* Y–O bond cleavage in Y(OH)₂(H₂O)-OY(OH)₂(H₂O) (a cluster model of Y₂O₃) by F⁻ in aqueous solution, 3 additional explicit waters, etchant concentration 1 mol/L, via initial coordination of the entering group to the metal: B3LYP-D4/C-PCM (remark: this method missed its lab check; the metal has fewer neighbors than in many solids, so may react far more easily than its film; the metal may hold too few waters; ωB97M-V's barriers on metals are below measured ones; forms with a further bridge, which can be much lower, were left out) Gibbs free energy increase at 25 °C between the two points that define the ωB97M-V barrier 61.6 kJ mol⁻¹
* LuPtGe (space group Pnma), r2SCAN structure, axes b < a < c: r2SCAN ⟨vF⟩ 6.43 ×10⁵ m/s
* the gas-phase abstraction GeCl2 + H → GeCl + HCl: transition-state theory with Eckart tunneling on r²SCAN-D4//ωB97X-D3(BJ) (remark: overstated, as the saddle lies below the reactants; the pair may be trapped as a complex) log₁₀[k∞(100 °C)/(cm³ molec⁻¹ s⁻¹)] -8.7, log₁₀[k∞(200 °C)/(cm³ molec⁻¹ s⁻¹)] -8.6, log₁₀[k∞(300 °C)/(cm³ molec⁻¹ s⁻¹)] -8.6, log₁₀[k∞(400 °C)/(cm³ molec⁻¹ s⁻¹)] -8.7
* (111)-stacked superlattice of perovskite-structured SrTiO₃ and CaTiO₃, cation planes per layer: 2 and 2 alternating, stress: 0, space group: P1, axes: pseudocubic, a ≤ b ≤ c: PBEsol (remark: the same calculation in PBEsol on the r2SCAN+rVV10 structure missed its lab check) optical dielectric constant along the a axis 6.29, bb component of the electronic dielectric tensor 6.24, clamped-ion dielectric constant in the c direction 6.23